Calculated properties

Crystal & Space group & Case & Functional & Remark & Result \\
\hline
CdIn4As4Se & R3m & Ge substituting for As (site 1 of 4), 1 in 16 & r2SCAN+rVV10 & - & substitution energy 1.53 eV \\
rubidium sodium rhodium bromide Rb$_2$NaRhBr$_6$ & - & (10$\bar{1}$0)-oriented film, thickness: approx. 13 Å, indexing: ordered cell, substitution: Tl for outermost Rb & DFT-r2SCAN & - & computed energy band gap 1.79 eV \\
Mg3Se2Te & Cc & (010) surface, 13.0 Å film & DFT (LDA) & - & electron affinity (EA) 3.63 eV \\
ordered ZnSn$_{0.5}$Ge$_{0.5}$N$_2$ & Pc, #7 & - & PET-OMat-S+D3(BJ) (machine-learned potential) & - & formation energy -0.22 eV/atom \\
C$_2$GaGeMo$_4$ & P$\bar{6}$m2, #187 & (11$\bar{2}$0) surface plane, t$_{film}$ = 4.6 Å & DFT-PBEsol & - & surface energy per unit area 2.40 J m⁻² \\
delafossite CuO$_2$Y & R$\bar{3}$m, #166 & (10$\bar{1}$0) surface plane, t$_{film}$ = 5.1 Å & DFT (LDA) & - & vacuum work function 4.30 eV \\
magnesium silver phosphide MgAgP & F$\bar{4}$3m, #216 & (110) surface plane, t$_{film}$ = 10.7 Å & HSE12s & doubtful: it includes the strain energy of another functional's geometry & surface energy per unit area 0.72 J m⁻² \\
Fe-Co compound Fe$_7$Co & Fmmm, #69 & platinum on the cobalt site (PtCo), 1 out of 4 & DFT-r2SCAN & doubtful: it relaxed to a cell whose proportions differ from the given one's by over 8% & density of states within about 0.4 eV of the Fermi energy 0.616 states/eV per atom; spin polarization near E$_F$ -53.70 %; net spin magnetic moment per cell 83.53 Bohr magnetons; maximum local spin moment 2.950 Bohr magnetons \\